First-principles data

gamma-Ge3N4 (Fd-3m), -1.5% uniaxial strain along [111] by DFT (PBEsol) -> E(ε) − E(0) 3.615 meV per atom, stress along the uniaxial loading direction (positive for tension) -7.780 GPa
Mg2ZnO3 (Cc) by DD-r²SCANH -> calculated smallest direct gap 5.806 eV
orthorhombic In$_2$Al$_2$NP$_3$ (Amm2), under biaxial strain of -4.5% in the (001) plane by vdW-DF2 -> volume 20.7 Å³/atom
trigonal Sc$_2$AuGa$_3$ (P3m1) by hybrid DFT (HSE06) (remark: without LO-TO splitting) -> highest optical phonon frequency at Γ 255 cm-1
tetragonal ZrTiPt$_2$Si$_2$ (P$\bar{4}$m2), (100)-plane biaxial strain: -2.4%, cell clamped out of plane by r²SCAN+D3(BJ) -> frequency of the lowest Γ-point optical mode (negative values denote imaginary frequencies) 110.6 cm-1, average electronic part of the relative permittivity 15.36, directionally averaged long-wavelength refractive index 3.919
tetragonal TaWRu$_3$Co$_3$ (P4mm) by SevenNet-0 (machine-learned potential) -> G$_{VRH}$ 54.51 GPa, Young's modulus (Voigt–Reuss–Hill average) 152.9 GPa, stiffness matrix element C11 304.0 GPa, stiffness matrix element C12 218.7 GPa, stiffness matrix element C13 248.3 GPa, stiffness matrix element C33 325.0 GPa
cubic Ne (Pm$\bar{3}$n) by HSE06+D3 -> calculated VBM–CBM gap 14.42 eV [experimental value: Ne (solid, Fm-3m): band gap 21.42 eV (Wannier exciton series limit, exciton absorption spectra)]
In4AlAs5 (Imm2) by SevenNet-l3i5 (machine-learned potential) -> G$_{VRH}$ 23.56 GPa, Young's modulus (Voigt–Reuss–Hill average) 61.68 GPa, Poisson's ratio (Voigt–Reuss–Hill average) 0.309, theoretical Vickers hardness (H$_v$, empirical model) 3.558 GPa, aggregate compressional wave velocity V$_P$ 4.112 km/s, shear sound speed (polycrystalline) 2.163 km/s
trigonal Ta$_3$MoAl$_2$C$_2$ (P3m1) by DFT (PBEsol) -> stiffness matrix element C33 328.9 GPa, stiffness matrix element C44 160.0 GPa, Poisson's ratio (Voigt–Reuss–Hill average) 0.237, aggregate compressional wave velocity V$_P$ 5.914 km/s, shear sound speed (polycrystalline) 3.472 km/s, Debye temperature from elastic constants 477.0 K
monoclinic Pb$_2$CdS$_2$Se (Cm), under biaxial strain of +1% in the (001) plane by DFT (r2SCAN) -> d$_{max}$ from Pb to its first coordination shell 3.371 angstrom, strain component in the direction normal to (001) -1.074 %
hexagonal HfZrIn (P6$_3$/mmc) by DFT (LDA) -> D(E) averaged from about 0.4 eV below to about 0.4 eV above E$_F$ 0.958 states/eV per atom, ΔE$_{mix}$ vs. P63/mmc Zr$_2$In and P63/mmc Hf$_2$In 0.721 meV per atom, maximum phonon frequency at Γ (simulation cell) 178.6 cm-1
CdGaAlSeS2Te (P1) by PET-OMat-S+D3(BJ) (machine-learned potential) -> frequency of the lowest Γ-point optical mode (negative values denote imaginary frequencies) 61.05 cm-1
monoclinic Cu$_2$Sc$_2$STe$_3$ (C2), under biaxial strain of +1.5% in the (100) plane by DFT (r2SCAN) -> E(ε) − E(0) 2.951 meV per atom, average in-plane normal stress (+ tensile, − compressive) 1.317 GPa
hexagonal Mo$_4$Al$_3$ (P6/mmm), in the unit cell of Nb$_4$Al$_3$ by TM (remark: doubtful: the average over energy may be far from the value at the Fermi level itself, and can even change the other way) -> D(E) averaged from about 0.2 eV below to about 0.2 eV above E$_F$ 0.729 states/eV per atom
hexagonal ZrNi$_2$Ag$_3$ (P6/mmm) by DFT (LDA) -> formation energy per atom 0.15 eV atom⁻¹
rhombohedral AgTlSe$_2$ (R$\bar{3}$m), under biaxial strain of +2.4% in the (11$\bar{2}$0) plane by hybrid DFT (HSE06) (remark: doubtful: the cells may differ in a second way, such as a distortion that only some of them made, so their differences needn't come from the stated change) -> frequency of the lowest Γ-point optical mode (negative values denote imaginary frequencies) 16.02 cm-1